DFT results

[r2SCAN+U] V₄Rb₂O₉ [#84]: shortest V–O bond length = 1.63 Å, shortest Rb–O bond length = 3.05 Å
[r²SCAN] Ac4Cu3GaO12 [Im-3m]: shortest Cu–O bond length = 1.96 Å, shortest Ga–O bond length = 1.96 Å, shortest Ac–O bond length = 2.78 Å
[r²SCAN] AlAuNi [#107]: shortest Ni–Al bond length = 2.43 Å, shortest Au–Al bond length = 2.70 Å
[r²SCAN] Ir₃W₂B₅ [#44]: nearest-neighbour spacing d(B–B) = 1.77 Å, shortest Ir–B bond length = 2.16 Å, shortest W–B bond length = 2.21 Å
[r²SCAN] Sn₄Rh₂EuCa [#38]: shortest Rh–Sn bond length = 2.73 Å, shortest Ca–Rh bond length = 3.05 Å, shortest Eu–Rh bond length = 3.05 Å
[r²SCAN] Re₃MgLa₅O₁₆ [#2]: shortest Re–O bond length = 1.90 Å, shortest Mg–O bond length = 2.06 Å, shortest La–O bond length = 2.40 Å
[r²SCAN] Zn₃Ba [#63]: nearest-neighbour spacing d(Zn–Zn) = 2.49 Å, shortest Ba–Zn bond length = 3.32 Å
[r²SCAN] Sc5RuRh4 [P4/mmm]: shortest Sc–Rh bond length = 2.75 Å, shortest Sc–Ru bond length = 2.75 Å
[r²SCAN] Sc₂PbS₄ [#62]: shortest Sc–S bond length = 2.55 Å, shortest Pb–S bond length = 3.05 Å
[r²SCAN] GaPO₄ [#148]: shortest P–O bond length = 1.51 Å, shortest Ga–O bond length = 1.80 Å
[r2SCAN+rVV10] CeN₃H₉Cl₃ [#2]: shortest N–H bond length = 1.02 Å, shortest H–Cl bond length = 2.39 Å, shortest Ce–N bond length = 2.58 Å
[r2SCAN+U] FeLi₄GeO₆ [#5]: shortest Fe–O bond length = 1.86 Å, shortest Ge–O bond length = 1.87 Å, shortest Li–O bond length = 1.99 Å